First-principles data

## Ni<sub>2</sub>PtPd (space group I4/mmm, No. 139)
EAM (force field) results
lowest optical phonon at the zone centre (negative if imaginary): 113.0 cm⁻¹

## pyrite-type MgTe2 (space group Pa-3)
GGA-PBE results
Poisson's ratio (Hill average): 0.258
longitudinal speed of sound in a polycrystal: 3.601 km/s
transverse speed of sound in a polycrystal: 2.055 km/s
elastic Debye temperature: 219.1 K

## InSbTe<sub>3</sub>, two-dimensional (2D) nanosheet, in-plane ε<sub>xx</sub> = ε<sub>yy</sub> = +0.75%
GGA-PBE results
remark: doubtful
ionization potential: 4.91 eV

## PbCdTe<sub>2</sub> (space group I4/mcm, No. 140)
SevenNet-0 (machine-learned potential) results
energy of formation: -0.31 eV per atom

## ordered W<sub>0.5</sub>Mo<sub>0.5</sub> (space group Pmmm, No. 47), -4.5% (100) biaxial strain
MACE-MPA-0 (machine-learned potential) results
energy relative to the unstrained cell: 132.7 meV/atom
mean in-plane stress, positive in tension: -29.72 GPa

## Ba<sub>2</sub>FeVO<sub>6</sub> (space group Pmm2, No. 25), -4.5% (100) biaxial strain
HSE results
largest spin moment on one atom: 3.766 μB

## Ag<sub>5</sub>InSnSb (space group Pmm2, No. 25), +3% (001) biaxial strain
GGA-PBEsol results
density of states within about 0.2 eV of the Fermi level: 0.285 states/eV per atom
mean in-plane stress, positive in tension: 2.396 GPa

## AlB<sub>5</sub>As<sub>6</sub> (space group Amm2, No. 38)
GFN1-xTB (tight binding) results
density of states within about 0.4 eV of the Fermi level: 0.108 states/eV per atom

## WPdGe (space group P4/nmm, No. 129)
r²SCAN results
energy of formation: 0.06 eV per atom

## ordered MgSn<sub>0.5</sub>Ge<sub>0.5</sub>N<sub>2</sub> (space group Pc, No. 7), -0.75% (100) biaxial strain
mBJ results
mean electron mass: 0.29 electron masses

## ordered Ge<sub>0.75</sub>Si<sub>0.25</sub> (space group P6<sub>3</sub>mc, No. 186), -1.6% (0001) biaxial strain
Tersoff (force field) results
remark: without LO-TO splitting
top optical phonon: 444 cm⁻¹

## Nb<sub>3</sub>AsP<sub>2</sub> (space group Cm, No. 8), -1% (010) biaxial strain
r²SCAN results
energy relative to the unstrained cell: 3.142 meV/atom
mean in-plane stress, positive in tension: -2.930 GPa

## In<sub>2</sub>Al<sub>3</sub>NAs<sub>4</sub> (space group Cm, No. 8)
r²SCAN results
density: 4.705 g/cm³
mean distance to the nearest neighbour: 2.289 Å
lattice constant a: 20.53 Å
lattice constant b: 3.983 Å
lattice constant c: 5.583 Å
β of the conventional cell: 105.1 °

## Mg<sub>2</sub>PdAg (space group P4/mmm, No. 123), +2.4% (110) biaxial strain
GGA-PBE results
lattice constant a: 3.240 Å
lattice constant c: 6.802 Å
density: 6.118 g/cm³
mean distance to the nearest neighbour: 2.777 Å
shortest distance from Mg to its first shell of neighbours: 2.740 Å
longest distance from Mg to its first shell of neighbours: 3.645 Å

## Ta<sub>2</sub>V<sub>3</sub>Mo<sub>3</sub> (space group Pmm2, No. 25)
GGA-PBEsol results
computed band gap: 0.00 eV

## defect chalcopyrite zinc aluminum selenide, under uniaxial strain of -3% in the [001] direction
PET-OMat-S (machine-learned potential) results
remark: without LO-TO splitting
top optical phonon: 361 cm⁻¹